Compound & Symmetry & Theory & Result \\
\hline
tetragonal Al4 In1 Pt3 Sr2 & No. 115 & r2SCAN & Al 3p orbital occupancy per atom 2.3; normalized first moment of the occupied Al 3p projected density of states about EF -3.12 eV \\
BaNd2BeO5 & P21/c & r2SCAN & Bader volume averaged over Ba sites 21.1 Å3; Bader volume averaged over Nd sites 15.8 Å3; Bader volume averaged over Be sites 1.4 Å3; Bader volume averaged over O sites 13.4 Å3 \\
monoclinic Cs1 P2 Se7 Y1 & No. 5 & r²SCAN+rVV10 & Cs-site Vzz 4.59 ×10²¹ V/m²; asymmetry parameter of the electric field gradient at Cs 0.80; Cs quadrupolar coupling magnitude 0.381 MHz; highest pure quadrupole resonance frequency of cesium 0.076 MHz; Y-site Vzz 2.19 ×10²¹ V/m²; asymmetry parameter of the electric field gradient at Y 0.61 \\
tetragonal Ag1 Ba1 Mn1 P1 & No. 129 & r2SCAN & bare intraband plasma frequency ħω_p 1.53 eV; smallest eigenvalue of the unscreened plasma frequency tensor 1.17 eV; lowest plasmon energy 10.90 eV; total solar absorptance of an opaque surface 56 %; T_lum (film thickness 10 nm) 49 %; hyperbolic window width 0.00 eV \\
trigonal Br6 Pb1 Pr1 Rb1 & No. 163 & r²SCAN+rVV10 & volume per atom 39.9 Å3/atom \\
monoclinic As1 C1 Se2 Y4 & No. 10 & r2SCAN & bare intraband plasma frequency ħω_p 3.53 eV; smallest eigenvalue of the unscreened plasma frequency tensor 3.25 eV; lowest plasmon energy 1.19 eV; extent of the optically clear region above the plasmon energy 0.12 eV; total solar absorptance of an opaque surface 66 %; T_lum (film thickness 10 nm) 48 % \\
orthorhombic Ac2 In1 Na1 S5 & No. 36 & r2SCAN & Bader volume averaged over Na sites 8.7 Å3; Bader volume averaged over In sites 17.4 Å3; Bader volume averaged over Ac sites 24.3 Å3; Bader volume averaged over S sites 29.7 Å3 \\
SrPa2Se6 & P-31m & r²SCAN with spin–orbit coupling & hole-band spin splitting 0.00 meV; VB spin-splitting coefficient α 0.00 eV Å; conduction-band spin splitting 0.00 meV; spin-splitting strength α in the conduction band 0.00 eV Å \\
MgMn3CrO8 & Cm & HSE06 & theoretical band-gap energy 2.33 eV \\
rhombohedral Cu2 La2 Zn15 & No. 166 & r2SCAN & reflectance at a wavelength of 450 nm 65 %; reflectance at a wavelength of 550 nm 65 %; reflectance at a wavelength of 633 nm 62 %; reflectance at a wavelength of 650 nm 62 % \\
Y2MnC4 & P-1 & r2SCAN & mean net atomic charge of Y from Bader analysis 1.87 e; mean net atomic charge of Mn from Bader analysis 0.85 e; mean net atomic charge of C from Bader analysis -1.15 e \\
Cd2NiF6 & P42/mnm & r²SCAN+U & hole effective mass in the ab plane 3.9 m₀; hole effective mass along the c axis 4.7 m₀ \\
orthorhombic Si3 Y2 Zn2 & No. 63 & r2SCAN & E_f -0.54 eV per atom \\
trigonal Br8 Cs3 Li2 Sc1 & No. 164 & r²SCAN+rVV10 & E_f -1.92 eV per atom \\
monoclinic Co1 Mn2 O6 & No. 12 & r²SCAN+U+rVV10 & CB effective mass mn* within the layers 1.1 m₀; electron effective mass for density of states calculations 1.3 m₀; 300 K effective density of conduction-band states NC 3.6e+19 per cm³; spacing of the two lowest conduction bands in the spin channel of the CBM 0.29 eV; energy separation to the opposite-spin conduction band minimum 0.17 eV; valence-band hole effective mass 3.5 m₀ \\
CsPuSe2 & R-3m & r²SCAN+rVV10 & electron mass m* in the basal (ab) plane 6.9 m₀ \\
rhombohedral Ba1 H1 N1 Sr1 & No. 160 & HSE06 & theoretical direct band gap 2.67 eV; theoretical band gap in the presence of spin-orbit coupling 2.56 eV \\
rhombohedral Am1 Fr1 S2 & No. 166 & r²SCAN+rVV10 & partial DOS of Am 6d states at EF per eV and Am atom 0.038; partial DOS of Am 5f states at EF per eV and Am atom 1.72; partial DOS of S 3p states at EF per eV and S atom 0.24 \\
Zr8CuAl2 & P4/mmm & r2SCAN & theoretical band-gap energy 0.00 eV \\
orthorhombic Au7 Ga2 Zn2 & No. 44 & r2SCAN & unscreened plasma frequency 6.48 eV; RMS Fermi velocity 10.0 ×10⁵ m/s; ρ0 × λ 12.5 ×10⁻¹⁶ Ω m²; min. plasma freq. 5.46 eV; largest principal plasma frequency 7.48 eV; product of resistivity and electron mean free path along the most favourable axis 10.1 ×10⁻¹⁶ Ω m² \\
orthorhombic Ag1 Ba2 Si3 & No. 70 & r2SCAN & stiffness coefficient c44 31.6 GPa; stiffness coefficient c55 32.7 GPa; stiffness coefficient c66 49.2 GPa \\
cubic Ca1 Na1 Sn1 Tl1 & No. 216 & HSE06 & theoretical direct band gap 0.54 eV; theoretical band gap in the presence of spin-orbit coupling 0.00 eV \\
tetragonal Ga1 Ir1 Sr1 & No. 129 & r2SCAN & density of states at the Fermi level 0.12 per eV per atom \\
InBi & P63/m & r²SCAN+rVV10 & worst-axis ρ0λ 20.4 ×10⁻¹⁶ Ω m² \\